Computed values

r2SCAN+SOC gives p-type conduction in GeSiO4 [P3121] (remark: The holes are so heavy that they may hop rather than move in bands, which the calculation assumes) a highest power factor over relaxation time (300 K) of 13 ×10¹⁰ W/(m K² s) and a highest power factor over relaxation time (600 K) of 13 ×10¹⁰ W/(m K² s).